Crystal; System; Functional; Remark; Result
bare TiN(100); "TiBr4 adsorbed on a full inhibitor layer of butanethiol (bound by BuSH → C4H9S* + ½ H2; 5.6 per nm²), less one molecule per cell,, 1.78 nm² cell"; transition-state theory on optB88-vdW//r²SCAN+rVV10; "not checked against measurements; the reference layer relaxed to a lower form; with estimated vibrations"; log10 of the rate constant of molecular desorption in s⁻¹ (250 °C) 12.2
clean Ru(0001); "reaction Hf(NMe2)4 → C8H23HfN4* + H* (by C-H scission; Hf(NMe2)4 = tetrakis(dimethylamido)hafnium) at a full inhibitor layer of butyl(dimethylamino)dimethylsilane (bound by SiMe2(nBu)(NMe2) → SiC8H20N* + ½ H2; 1.9 per nm²), less one molecule per cell,, 1.57 nm² slab cell, gas phase at 10 Pa"; transition-state theory on rev-vdW-DF2//r²SCAN+rVV10; "not checked against measurements; a higher saddle may lie on the way; an unconfirmed saddle; the inhibitors move aside, over an unknown barrier; with estimated vibrations"; "Arrhenius activation energy of the reaction from the adsorbed state (250 °C) 0.24 eV; log10 of the rate constant of the reaction from the adsorbed state in s⁻¹ (250 °C) 10.8; log10 of the reaction probability per collision (250 °C) 0.0"
Si0.5Ge0.5(100), with OH on each dimer's Si and H on its Ge, on alternate sides of the row versus amorphous SiO2 with 4.1 OH per nm²; initial uptake of MoOCl4 with no inhibitor, precursor at 10 Pa; transition-state theory on rev-vdW-DF2//r²SCAN+rVV10 (no better than guessing on published processes); "this method missed its lab check on sticking probabilities; first steps on ideal surfaces, not a film's selectivity; one patch of a glass that a learned potential made; the slab has a lower form; this approach missed its lab check on selectivity"; "log10 of the uptake rate on hydroxylated SiGe over that on SiO2 (250 °C) 2.3; log10 of the uptake rate on hydroxylated SiGe over that on SiO2 (400 °C) 2.8; log10 of the uptake rate on hydroxylated SiGe over that on SiO2 (550 °C) 2.9"
α-cristobalite SiO2(101) with 4.9 single silanols per nm²; "reaction O-H* + HfCl4 → O-HfCl3* + HCl at a full inhibitor layer of (dimethylamino)trimethylsilane (bound by SiMe3(NMe2) + H* → SiC3H9* + C2H7N; 2.5 per nm²), less one molecule per cell,, 1.63 nm² cell"; rev-vdW-DF2//r²SCAN+rVV10; "not checked against measurements; from a constrained structure, not a true saddle"; "transition-state energy (relative to the separated reactants) -0.30 eV; activation barrier (from the adsorbed state) 0.61 eV; shift of the transition-state energy by the inhibitor (inhibited less uninhibited surface, each at its best site) 0.33 eV"
clean W(110); "reaction HfCl4 → HfCl3* + Cl* at a full inhibitor layer of (tert-butyl)(dimethylamino)dimethylsilane (bound by SiMe2(tBu)(NMe2) → SiC8H20N* + ½ H2; 2.0 per nm²), 1.48 nm² supercell"; optB88-vdW//r²SCAN+rVV10; "not checked against measurements; from a constrained structure, not a true saddle; the inhibitors move aside, over an unknown barrier; the top may be a constrained point on the way into the layer"; "transition-state energy (relative to the separated reactants) 0.97 eV; shift of the transition-state energy by the inhibitor (inhibited less uninhibited surface, each at its best site) 3.42 eV"
Mo(110) with a (2×1) array of threefold-coordinated O adatoms at a coverage of 0.5 ML; reaction Hf(NEtMe)4 → Hf(NEtMe)3* + NEtMe* (Hf(NEtMe)4 = tetrakis(ethylmethylamido)hafnium), 1.12 nm² slab cell, gas phase at 10 Pa; transition-state theory on rev-vdW-DF2//r²SCAN+rVV10; "this method missed its lab check on sticking probabilities; a lower path may exist; crowded by its periodic images"; log10 of the rate constant of the reaction from the adsorbed state in s⁻¹ (250 °C) 10.2
bare Cu(111); "reaction C7H5O2* → C7H5O* + O* at a full inhibitor layer of benzoic acid (bound by PhCOOH → C7H5O2* + ½ H2; 5.4 per nm²), 1.48 nm² cell"; transition-state theory on optB88-vdW//r²SCAN+rVV10; "r2SCAN+rVV10 missed its lab check on layers' densities and losses; other bonds change too; the products may lie far above their lowest places; with estimated vibrations"; log10 of the reverse rate constant in s⁻¹ (250 °C) 10.5
hydroxylated m-HfO₂(1̄11) (2.3 terminal OH/nm², 2.3 bridging OH/nm²); "MoCl5 adsorbed on a full inhibitor layer of aniline (bound by aniline + OH* → C6H6N* + H2O; 4.6 per nm²), 1.31 nm² slab cell, gas phase at 10 Pa"; transition-state theory on rev-vdW-DF2//r²SCAN+rVV10; "not checked against measurements; with estimated vibrations"; log10 of the equilibrium fractional coverage by the intact molecule, ignoring reactions (400 °C) -9.5